Computed values

Crystal, Space group, Case, Method, Remark, Result
Pd5Ag2, C2/c, "(100) surface, 12.3 Å film", r2SCAN+rVV10, -, DOS near EF (about ±0.2 eV) 1.375 states/eV per atom
CaNiGa2, "Cmcm, No. 63", "(001)-oriented surface, film thickness 6.9 Å", r²SCAN, doubtful, DOS near EF (about ±0.2 eV) 0.454 states/eV per atom
Sr3AgIn, Cmcm, -, r²SCAN, -, DOS near EF (about ±0.2 eV) 0.817 states/eV per atom
Ti3CrRu4, "P4/mmm, No. 123", -, PBEsol, -, DOS near EF (about ±0.2 eV) 0.734 states/eV per atom; spin polarization ratio near the Fermi energy 64.98 %; Voigt–Reuss–Hill shear modulus 105.3 GPa; E_VRH 274.9 GPa; elastic stiffness coefficient c11 394.4 GPa; elastic stiffness coefficient c12 154.5 GPa
SrZn, -, "film with its surfaces parallel to the (001) planes, thickness ~12 Å, Si replacing the outermost Zn atoms", PBEsol, "doubtful: the cells may differ in a second way, such as a distortion that only some of them made, so their differences needn't come from the stated change", DOS near EF (about ±0.2 eV) 0.824 states/eV per atom
BaYIn2, "P4/mmm, No. 123", "(110)-oriented surface, film thickness 13.8 Å", r²SCAN, -, DOS near EF (about ±0.2 eV) 0.723 states/eV per atom
Pt3Te2, "R32, No. 155", "(0001)-oriented surface, film thickness 10.6 Å", PBEsol, -, DOS near EF (about ±0.2 eV) 0.514 states/eV per atom
YSc2Te4, "C2/m, No. 12", "(001)-oriented surface, film thickness 12.8 Å", LDA, -, DOS near EF (about ±0.2 eV) 0.571 states/eV per atom
BaRu2Ge2, "Fddd, No. 70", "(010)-oriented surface, film thickness 13.1 Å", r²SCAN, -, DOS near EF (about ±0.2 eV) 0.567 states/eV per atom
CaYAuGe, "F-43m, No. 216", "(110)-oriented surface, film thickness 7.5 Å", HSE06, doubtful, DOS near EF (about ±0.2 eV) 0.168 states/eV per atom
Cu3Nb2O8, P-1, "(001) surface, 5.8 Å film", PBEsol, not the ground state, DOS near EF (about ±0.2 eV) 0.294 states/eV per atom; spin polarization ratio near the Fermi energy -94.10 %; highest spin moment of any atom 0.381 Bohr magnetons
SrMgGe3, Cmcm, "(001) surface, 4.0 Å film", HSE06, doubtful, DOS near EF (about ±0.2 eV) 0.311 states/eV per atom
Sr4ZnIn, -, "film with its surfaces parallel to the (110) planes, film thickness ~8 Å", rMS-RPBEl, -, DOS near EF (about ±0.2 eV) 0.876 states/eV per atom
Hf2Nb2CN3, P2/m, "(110) surface, 8.0 Å film", HISS, -, DOS near EF (about ±0.2 eV) 0.256 states/eV per atom
WTiSiC3, "P3m1, No. 156", "(11-20)-oriented surface, film thickness 7.9 Å", PBEsol, -, DOS near EF (about ±0.2 eV) 0.336 states/eV per atom
Ni2AgAl3, "P3m1, No. 156", "(11-20)-oriented surface, film thickness 4.2 Å", HSE06, doubtful, DOS near EF (about ±0.2 eV) 0.470 states/eV per atom